Task: estimate the scalar-relativistic r²SCAN result for a single gas-phase pair of neutral B and Ni atoms (lowest-lying state found, classical elastic scattering, repulsive part of the interaction, vs. relative kinetic energy) (remark: not checked against measurements).
Answer: momentum-transfer cross section at 100 eV 1.71 Å², momentum-transfer cross section at 300 eV 0.993 Å², momentum-transfer cross section at 1000 eV 0.444 Å² and momentum-transfer cross section at 3000 eV 0.180 Å²

Task: estimate the scalar-relativistic LDA result for an isolated pair of neutral Sc and Br atoms (lowest electronic state found, classical scattering by the repulsive part of the potential, by centre-of-mass energy) (remark: not checked against measurements).
Answer: momentum-transfer cross section at 100 eV 4.05 Å², momentum-transfer cross section at 300 eV 2.42 Å², momentum-transfer cross section at 1000 eV 1.19 Å² and momentum-transfer cross section at 3000 eV 0.585 Å²

Task: estimate the scalar-relativistic PBE0 result for an isolated pair of neutral Ca and Bi atoms (lowest electronic state found, classical scattering by the repulsive part of the potential, by centre-of-mass energy) (remark: not checked against measurements).
Answer: momentum-transfer cross section at 100 eV 5.20 Å², momentum-transfer cross section at 300 eV 3.11 Å², momentum-transfer cross section at 1000 eV 1.64 Å² and momentum-transfer cross section at 3000 eV 0.848 Å²

Q: What does scalar-relativistic CCSD(T) give for a single gas-phase pair of neutral As and Ru atoms (lowest-lying state found, classical elastic scattering, repulsive part of the interaction, vs. relative kinetic energy) (remark: not checked against measurements)?
A: The momentum-transfer cross section at 100 eV is 4.38 Å², the momentum-transfer cross section at 300 eV is 2.83 Å², the momentum-transfer cross section at 1000 eV is 1.52 Å² and the momentum-transfer cross section at 3000 eV is 0.816 Å².

Q: What does scalar-relativistic r²SCAN give for an isolated pair of neutral Be and N atoms (lowest electronic state found, classical scattering by the repulsive part of the potential, by centre-of-mass energy) (remark: not checked against measurements)?
A: The momentum-transfer cross section at 100 eV is 0.989 Å², the momentum-transfer cross section at 300 eV is 0.417 Å², the momentum-transfer cross section at 1000 eV is 0.145 Å² and the momentum-transfer cross section at 3000 eV is 0.0430 Å².

Task: estimate the scalar-relativistic ωB97M-V result for an isolated pair of neutral He and Ge atoms (lowest electronic state found, classical scattering by the repulsive part of the potential, by centre-of-mass energy) (remark: not checked against measurements).
Answer: momentum-transfer cross section at 100 eV 1.35 Å², momentum-transfer cross section at 300 eV 0.635 Å², momentum-transfer cross section at 1000 eV 0.240 Å² and momentum-transfer cross section at 3000 eV 0.0872 Å²

Task: estimate the scalar-relativistic CCSD(T) result for an isolated pair of neutral Cl and Ta atoms (lowest electronic state found, classical scattering by the repulsive part of the potential, by centre-of-mass energy) (remark: not checked against measurements; less sure, as one determinant describes the pair poorly).
Answer: momentum-transfer cross section at 100 eV 4.15 Å², momentum-transfer cross section at 300 eV 2.55 Å², momentum-transfer cross section at 1000 eV 1.35 Å² and momentum-transfer cross section at 3000 eV 0.698 Å²

Q: What does scalar-relativistic LDA give for a single gas-phase pair of neutral Ru and Pb atoms (lowest-lying state found, classical elastic scattering, repulsive part of the interaction, vs. relative kinetic energy) (remark: not checked against measurements)?
A: The momentum-transfer cross section at 100 eV is 5.59 Å², the momentum-transfer cross section at 300 eV is 3.67 Å², the momentum-transfer cross section at 1000 eV is 2.11 Å² and the momentum-transfer cross section at 3000 eV is 1.19 Å².

Q: What does scalar-relativistic r²SCAN give for a single gas-phase pair of neutral Ne and Pt atoms (lowest-lying state found, classical elastic scattering, repulsive part of the interaction, vs. relative kinetic energy) (remark: not checked against measurements)?
A: The momentum-transfer cross section at 100 eV is 3.41 Å², the momentum-transfer cross section at 300 eV is 2.09 Å², the momentum-transfer cross section at 1000 eV is 1.09 Å² and the momentum-transfer cross section at 3000 eV is 0.540 Å².

Q: What does scalar-relativistic r²SCAN give for a single gas-phase pair of neutral V and Te atoms (lowest-lying state found, classical elastic scattering, repulsive part of the interaction, vs. relative kinetic energy) (remark: not checked against measurements)?
A: The momentum-transfer cross section at 100 eV is 4.67 Å², the momentum-transfer cross section at 300 eV is 2.87 Å², the momentum-transfer cross section at 1000 eV is 1.47 Å² and the momentum-transfer cross section at 3000 eV is 0.762 Å².

Q: What does scalar-relativistic CCSD(T) give for a single gas-phase pair of neutral Ge and Xe atoms (lowest-lying state found, classical elastic scattering, repulsive part of the interaction, vs. relative kinetic energy) (remark: not checked against measurements)?
A: The momentum-transfer cross section at 100 eV is 5.09 Å² and the momentum-transfer cross section at 300 eV is 3.10 Å².

Q: What does scalar-relativistic LDA give for an isolated pair of neutral N and Ir atoms (lowest electronic state found, classical scattering by the repulsive part of the potential, by centre-of-mass energy) (remark: not checked against measurements)?
A: The momentum-transfer cross section at 100 eV is 2.58 Å², the momentum-transfer cross section at 300 eV is 1.66 Å², the momentum-transfer cross section at 1000 eV is 0.879 Å² and the momentum-transfer cross section at 3000 eV is 0.422 Å².